cubic rhodium aluminide (Pm-3m), vacancy-mediated scandium diffusion, substitutional on the Al site, paired with V_Al / optB86b-vdW on r²SCAN geometries (remark: the same calculation in r2SCAN missed its lab check) / extrinsic diffusion activation energy (fixed vacancy concentration): 2.14 eV
tetragonal Ta4N3 (I4/mmm), one H atom captured by the N monovacancy, energetically preferred site on the N sublattice / RPBE on rescaled r²SCAN geometries (remark: not checked against measurements; a site further from the vacancy may bind it more) / common logarithm of the vacancy content per matrix atom that puts half of the H in H–vacancy complexes at 100 °C: 0.6 / common logarithm of the vacancy content per matrix atom that puts half of the H in H–vacancy complexes at 400 °C: 0.1 / common logarithm of the vacancy content per matrix atom that puts half of the H in H–vacancy complexes at 800 °C: -0.1
cubic ordered Mg0.75Cd0.25Te (P-43m), phosphorus in an interstitial position, ordered alloy / r²SCAN+rVV10 with HSE06 band edges (remark: a lower state may be missing; the guest may have taken a host atom's site; a charge may not be stable) / most positive thermodynamically stable charge state: 3 e
reaction Ir(Me-amd)(CO)2* → Ir(Me-amd)(CO)* + CO* on Ir(111) precovered with 15.5 Zn per nm², 1.61 nm² cell, Me-amd: N,N'-dimethylacetamidinate / harmonic transition-state theory on rev-vdW-DF2 (remark: this method missed its lab check on clean surfaces' barriers; may be too fast, as any rise to the separated fragments isn't counted) / decadic logarithm of the forward rate coefficient in s⁻¹ at 200 °C: 1.3 / decadic logarithm of the forward rate coefficient in s⁻¹ at 300 °C: 3.4 / decadic logarithm of the forward rate coefficient in s⁻¹ at 400 °C: 4.9 / log10 of the reactive sticking coefficient at 300 °C: -5.2
orthorhombic nickel monosilicide (Pnma), complex of substitutional Pt_Ni with off-centre N_Ni, MnP structure, supercell of 96 lattice sites, interatomic distance 3.56 Å, site-to-site distance 3.85 Å, 1 shared host neighbour(s), N bonded to 3 Si and 1 Ni / PBEsol on rescaled r²SCAN geometries (remark: not checked against measurements; may include binding to the vacancy beside N) / binding energy Eb (positive values indicate an attractive interaction): 0.046 eV
sublimation Zn2(C6H12NS2)4(s) → Zn2(C6H12NS2)4(g) (C6H12NS2 has SMILES CCN(C(=S)[S-])C(C)C), crystal of discrete molecules packed in P21/c, 2 f.u. in the primitive cell / rev-vdW-DF2 (remark: this method missed its lab check on differences between like compounds) / vibrational zero-point energy of the vapour relative to the solid: -1.9 kJ/mol
an extra Sb atom in amorphous W50Si20N30, relaxed from the largest voids, mean over sites / DFT (r2SCAN) (remark: this method missed its lab check; a learned potential made the glass; a lower path may be missing; other atoms move most in some hops; single hops understate the barrier to diffusion) / lowest single-hop migration barrier: 1.63 eV
reaction CN* → C* + N* on Si-terminated HfSi(210) (axes b < c < a) / harmonic transition-state theory on optB88-vdW//rev-vdW-DF2 (remark: the same calculation in rev-vdW-DF2 missed its lab check on barriers; the surface itself rearranges) / decadic logarithm of the forward rate coefficient in s⁻¹ at 200 °C: 6.1 / decadic logarithm of the forward rate coefficient in s⁻¹ at 300 °C: 7.3 / decadic logarithm of the forward rate coefficient in s⁻¹ at 400 °C: 8.2 / lg(k_rev/s⁻¹) at 300 °C, site-normalised, unit coverages: 4.3
clean tantalum (110) surface, reaction SiCl4 → SiCl3* + Cl* (dissociative adsorption), surface cell area 1.23 nm² / transition-state theory on rev-vdW-DF2//r²SCAN+rVV10 (remark: r2SCAN+rVV10 missed its lab check on barriers) / log10 k (s⁻¹) for barrier crossing from the adsorbed state, 400 °C: 11.9
conversion of surface-bound NH3 to surface-bound NH2 and one H adatom on Ru(10-15) with acac preadsorbed at an areal density of 1.8 nm⁻², 1.69 nm² cell, acac: acetylacetonate / RPBE//rev-vdW-DF2 (remark: any barrier to entering the layer is left out) / transition-state energy referenced to the vapour-phase reactant: 0.41 eV
adsorbed O atom on Ti5Si3(0001) with mixed Si–Ti termination, oxygen coverage of 2.1 nm⁻², most stable position / rev-vdW-DF2 / greatest distance moved by a host atom: 0.19 Å / lattice distortion energy of the host: 0.35 eV
bare GaAs(110), Ga atom (in C4H10Ga; bonded to 2 C, and to 2 As of the surface) of reacted GaEt3 (split into C4H10Ga (on As) and C2H5 (on Ga)), coverage 0.74 per nm² / r²SCAN ΔSCF on r²SCAN+rVV10 geometries (remark: its lab check passed, but had no case like this; its calibration, in a metal, may not carry over; other products may be lower) / Ga 2p3/2 BE (vs. E_vac of the adsorbate-free surface, one-point calibration to experiment): 1121.80 eV
chlorinated α-Al2O3(0001), with 5.1 terminal Cl and 5.1 bridging OH per nm², reaction O-H* + Hf(NEtMe)4 → O-Hf(NEtMe)3* + HNEtMe (first ligand exchange), 1.37 nm² cell / r²SCAN+rVV10 (remark: not checked against measurements) / reactant adsorption energy (negative if bound): -0.58 eV / reaction energy from separated reactants to separated products, best site found: -1.17 eV
gas-phase conversion of Ta(CH3)3ClF to Ta(CH3)3F2 via protonolysis by HF with release of HCl / ωB97M-V//ωB97X-D3(BJ) / κ_Eckart (highest TS, 100 °C): 1 / κ_Eckart (highest TS, 200 °C): 1 / κ_Eckart (highest TS, 300 °C): 1 / κ_Eckart (highest TS, 400 °C): 1
a-InGaO (In:Ga = 1:1), O atom (bonded to 1 In and 2 Ga; 3.09 Å from the defect) at interstitial H (charge +1; as a hydroxyl; nearest metals Ga at 2.5 Å, In at 2.7 Å, In at 2.7 Å, Ga at 2.8 Å and In at 3.1 Å) / DFT (r2SCAN) (remark: not checked against measurements; a learned potential made the glass; without the cell's charged background, about 0.2 eV higher per unit of positive charge; with the core hole its sign may differ) / initial-state O 1s core-level shift (CLS) from the mean O binding energy in the defect-free film: 0.17 eV / initial-state ΔBE(O 1s) vs. the same atom without the defect: 0.43 eV
hydrogen-passivated Si0.5Ge0.5(100)-2×1 surface with a single H bonded to every dimer atom, etch step (*Si)2GeH2 → the surface without it + GeH2(g) (GeH2 leaving; once the site has reacted with 1 H2), at the Ge that starts bonded to H at 1.53, H at 1.54, Si at 2.39 and Si at 2.40 Å, whose 2.40 Å bond breaks, whose 2.39 Å bond breaks, 1.22 nm² cell / RPBE//r²SCAN+rVV10 (remark: r2SCAN+rVV10 missed its lab check on barriers; no saddle was found; one random arrangement of the alloy) / activation energy: 3.25 eV